rev-vdW-DF2 run on S incorporated interstitially just under the mixed Ni–Si termination of NiSi(111), axes b < a < c, 1.3 S atoms/nm², most stable site up to 2.15 Å deep (remark: a whole plane shifted sideways, so it may depend on the slab's size; metastable, as a structure with a displaced host atom lies over 1 eV lower) finished: Δz of S from the topmost clean-surface atoms (positive outward) = -2.15 Å, distance between S and the closest Si atom = 2.10 Å, distance between S and the closest Ni atom = 2.10 Å, Bader effective charge of S = -0.97 e
rev-vdW-DF2 run on one sulfur atom replacing aluminum in the outermost plane of the aluminum-terminated (110) face of gamma-TiAl, Miller indices in the 4-atom cell setting finished: Δz of S from the topmost clean-surface atoms (positive outward) = -0.34 Å, off-site displacement of S = 0.34 Å, distance between S and the closest Al atom = 2.50 Å, distance between S and the closest Ti atom = 2.59 Å, Bader effective charge of S = -1.39 e, largest host-lattice atomic displacement u_max = 0.10 Å
rev-vdW-DF2 run on sulfur substituting for a single rhodium atom 3.3 Å beneath the silicon-terminated (011) surface of RhSi in the MnP structure, b < a < c setting finished: Δz of S from the topmost clean-surface atoms (positive outward) = -3.37 Å, off-site displacement of S = 0.65 Å, distance between S and the closest Si atom = 2.22 Å, distance between S and the closest Rh atom = 2.39 Å, Bader effective charge of S = -1.12 e, largest host-lattice atomic displacement u_max = 0.38 Å
rev-vdW-DF2 run on S substituting for one Mo atom 2.3 Å beneath the stepped Mo(321) surface finished: Δz of S from the topmost clean-surface atoms (positive outward) = -2.85 Å, off-site displacement of S = 0.61 Å, distance between S and the closest Mo atom = 2.29 Å, Bader effective charge of S = -0.97 e, largest host-lattice atomic displacement u_max = 0.70 Å
rev-vdW-DF2 run on sulfur incorporated substitutionally at one lattice site 4.0 Å into ferromagnetic nickel from its (111) surface finished: Δz of S from the topmost clean-surface atoms (positive outward) = -4.05 Å, off-site displacement of S = 0.22 Å, distance between S and the closest Ni atom = 2.29 Å, Bader effective charge of S = -0.51 e, change in the slab's magnetic moment = -1.6 μB, largest host-lattice atomic displacement u_max = 0.04 Å
rev-vdW-DF2 run on Si-terminated IrSi(011) with one Ir atom 0.6 Å below the surface replaced by S, lattice parameters b < a < c, S moves off the lattice site on relaxation finished: Δz of S from the topmost clean-surface atoms (positive outward) = 0.89 Å, off-site displacement of S = 1.70 Å, distance between S and the closest Si atom = 2.23 Å, distance between S and the closest Ir atom = 2.38 Å, Bader effective charge of S = -0.74 e, largest host-lattice atomic displacement u_max = 0.42 Å
rev-vdW-DF2 run on single S_Si defect 5.1 Å beneath the Si-terminated PtSi(011) surface, b < a < c setting finished: Δz of S from the topmost clean-surface atoms (positive outward) = -5.01 Å, off-site displacement of S = 0.24 Å, distance between S and the closest Pt atom = 2.50 Å, distance between S and the closest Si atom = 3.05 Å, Bader effective charge of S = -0.31 e, largest host-lattice atomic displacement u_max = 0.37 Å
rev-vdW-DF2 run on Al-terminated Al3Ta(110) with one Ta atom 1.3 Å below the surface replaced by S, S moves off-site on relaxation (remark: metastable, as the impurity lies over 1 eV lower away from the site) finished: Δz of S from the topmost clean-surface atoms (positive outward) = -0.83 Å, off-site displacement of S = 1.09 Å, distance between S and the closest Al atom = 2.51 Å, Bader effective charge of S = -1.69 e, largest host-lattice atomic displacement u_max = 0.75 Å
rev-vdW-DF2 run on single sulfur atom substituted into the copper lattice 4.1 Å beneath the (111) face finished: Δz of S from the topmost clean-surface atoms (positive outward) = -4.21 Å, off-site displacement of S = 0.06 Å, distance between S and the closest Cu atom = 2.53 Å, Bader effective charge of S = -0.63 e, largest host-lattice atomic displacement u_max = 0.03 Å
rev-vdW-DF2 run on S-doped Rh(100) (one substitutional S in the topmost layer), S moves off-site on relaxation finished: Δz of S from the topmost clean-surface atoms (positive outward) = 1.27 Å, off-site displacement of S = 2.33 Å, distance between S and the closest Rh atom = 2.27 Å, Bader effective charge of S = -0.27 e, largest host-lattice atomic displacement u_max = 0.07 Å